Simulation summary

[r2SCAN+rVV10] ScTe4Zr in P2/m: magnitude of e²qQ/h at the Zr site = 12.0 MHz, highest Zr NQR frequency = 3.45 MHz
[DFT (r2SCAN)] Zr3Cu in Cmcm: average Bader volume of Zr = 20.3 Å3, average Bader volume of Cu = 20.8 Å3
[r2SCAN+rVV10] Ag2BaSb2Sn in P-3m1: total solar absorptance of an opaque surface = 43 %, T_vis of a 10 nm film = 16 %, width of the hyperbolic region = 0.00 eV, mean imaginary part of the interband dielectric function from 800 to 2500 nm = 26
[r2SCAN+rVV10] TeSeF in P-1 (remark: metallic, and in good metals electrons carry most of the heat): Pugh ratio (K/G) = 1.75, longitudinal acoustic velocity = 2.85 km/s, S-wave velocity V_S = 1.62 km/s, mean sound velocity v_m = 1.80 km/s, Debye temperature = 191 K, κ_L,min = 0.43 W/m-K
[DFT (r2SCAN)] Ga2Hf in I4_1/amd: plasma frequency = 4.12 eV, rms electron group velocity at E_F = 6.21 ×10⁵ m/s, product of resistivity and mean free path = 19.1 ×10⁻¹⁶ Ω m², lowest plasma frequency ω_p = 3.56 eV, largest principal plasma frequency = 4.37 eV, ρλ product along the best axis = 16.5 ×10⁻¹⁶ Ω m²
[r2SCAN+U] ludwigite B2Ni5O10Sn: compression modulus = 181 GPa
[DFT (r2SCAN)] CoMn3Mo2 in R-3m: logarithmic derivative of the magnetic moment with respect to volume = 2.30, bulk modulus B = 166 GPa
[DFT (r2SCAN)] Al4Au6Ca in P-6m2: calculated fundamental gap including spin–orbit effects = 0.00 eV
[r2SCAN+rVV10] AgBiSe4Sn in Imma: imaginary dielectric function ε_2 (interband only) at 0.5 eV = 0.11, imaginary dielectric function ε_2 (interband only) at 0.75 eV = 2.4, imaginary dielectric function ε_2 (interband only) at 1 eV = 4.1, imaginary dielectric function ε_2 (interband only) at 1.25 eV = 5.7, imaginary dielectric function ε_2 (interband only) at 1.5 eV = 5.3, imaginary dielectric function ε_2 (interband only) at 2 eV = 2.6
[r2SCAN+U] Cu2IrNa3O6 in C2/m: mean atomic spin moment of copper including its induced spin density = 1 μ_B, mean atomic spin moment of iridium including its induced spin density = 2 μ_B
[DFT (r2SCAN)] CuGa6Sr in P4/mmm (remark: metallic, and in good metals electrons carry most of the heat): Pugh ratio (K/G) = 1.98, longitudinal acoustic velocity = 4.27 km/s, S-wave velocity V_S = 2.35 km/s, mean sound velocity v_m = 2.62 km/s, Debye temperature = 292 K, κ_L,min = 0.70 W/m-K
[DFT (r2SCAN)] AgPtSr2Zn6 in C2/m: resistivity × MFP, worst axis = 23.1 ×10⁻¹⁶ Ω m²
[DFT (r2SCAN)] LaAu6Zn6 in Immm: compression modulus = 108 GPa
[r2SCAN+U] CaFeO4Sr in I4mm: volume-normalized absorption cross section of a small nanosphere in water (400–700 nm) = 8.0 μm²/μm³, volume-normalized absorption cross section of a small nanosphere in water (700–1350 nm) = 17 μm²/μm³
[DFT (r2SCAN)] Sc5PdAu4 in P4/mmm: Sc 3d PDOS at E_F (states/eV/Sc atom) = 0.73, Pd 4d PDOS at E_F (states/eV/Pd atom) = 0.18, Au 5d PDOS at E_F (states/eV/Au atom) = 0.090
[DFT (r2SCAN)] AgBaSr5 in P2_1/m: nearest-neighbour Sr–Ag distance = 3.26 angstrom, nearest-neighbour Sr–Sr distance = 3.92 angstrom, nearest-neighbour Ba–Sr distance = 3.99 angstrom
[DFT (r2SCAN)] B6Ba2O13Zn2 in P-1: elastic constant C45 = 0.2 GPa, elastic constant C46 = 4.1 GPa, elastic constant C56 = -0.4 GPa
[r2SCAN+rVV10] LiTl2PaS4 in P2/m: elastic shear modulus = 22.4 GPa, Young modulus = 57.3 GPa, Poisson ratio = 0.28, mass per unit volume = 6.55 g/cm3, bulk modulus B = 41.4 GPa, elastic anisotropy (universal index) = 0.83
[r2SCAN+rVV10] Eu2AsI in R-3m: net magnetization = 3.50 μ_B/atom
[r2SCAN+rVV10] C6H5BrN2 in P21/c: calculated min. direct gap = 1.91 eV
[DFT (r2SCAN)] HfPtIn in P-62c: volume-normalized absorption cross section of a small nanosphere in water (400–700 nm) = 12 μm²/μm³, volume-normalized absorption cross section of a small nanosphere in water (700–1350 nm) = 3.1 μm²/μm³
[r2SCAN+rVV10] AlBaCl5 in C2/c: average Bader volume of Ba = 28.7 Å3, average Bader volume of Al = 4.5 Å3, average Bader volume of Cl = 37.4 Å3
[DFT (r2SCAN)] BHf2Ir4Ni2 in I4/mmm: imaginary dielectric function ε_2 (interband only) at 0.5 eV = 35, imaginary dielectric function ε_2 (interband only) at 0.75 eV = 34, imaginary dielectric function ε_2 (interband only) at 1 eV = 29, imaginary dielectric function ε_2 (interband only) at 1.25 eV = 22, imaginary dielectric function ε_2 (interband only) at 1.5 eV = 20, imaginary dielectric function ε_2 (interband only) at 2 eV = 28
[DFT (r2SCAN)] CaO20P7Y in C2/c: elastic shear modulus = 30.5 GPa, Young modulus = 74.0 GPa, Poisson ratio = 0.21, mass per unit volume = 2.52 g/cm3, bulk modulus B = 42.6 GPa, elastic anisotropy (universal index) = 0.67